DFT results

LiAlSiGeO6 (P2), +1% biaxial strain in the (010) plane
functional: HSE06
mean electron mass: 0.51 m_e

Ba2BiTaO6 (Amm2)
functional: rSCAN
remark: doubtful
mean electron mass: 7.50 m_e

hexagonal La2O3 (P-3m1), +1.2% shear strain between [0001] and [1-100]
functional: WC
remark: doubtful
mean electron mass: 1.37 m_e

K2Fe2AlGaH12 (C2), -1.5% biaxial strain in the (001) plane
functional: mBJ
mean electron mass: 1.73 m_e

K2CdCl2Br2 (I4/mmm)
functional: LDA+U
mean electron mass: 0.42 m_e

SnGe2SiSe8 (P-4)
functional: PBEsol
mean electron mass: 0.78 m_e

HfZr2SiC4 (P3m1), at 2.5 GPa
functional: TASK
mean electron mass: 0.53 m_e

Ca2HfTiO6 (I4/m)
functional: PBEsol
remark: doubtful
mean electron mass: 1.04 m_e

HfTi7O16 (P1), -1% uniaxial strain along [001]
functional: PBEsol
mean electron mass: 1.43 m_e

MgCdZnSe3 (P6_3mc), at 1.5 GPa
functional: PBEsol+U
mean electron mass: 0.11 m_e

delafossite AgAlO2 (R-3m), +1.5% uniaxial strain along [11-20], other dimensions held
functional: r2SCAN
mean electron mass: 0.51 m_e

SnGeSSe (Pm)
functional: GLLB-SC
mean electron mass: 0.31 m_e

CI3F3Ge (C2/m)
functional: HSE06+D3
mean electron mass: 1.18 m_e

Al2Se3S2 (Cm)
functional: PBEsol
mean electron mass: 0.61 m_e

SrCaO2 (R-3m), -1% biaxial strain in the (0001) plane
functional: TASK
mean electron mass: 0.56 m_e

C16H15 (P-1)
functional: optB88-vdW
remark: doubtful
mean electron mass: 1.99 m_e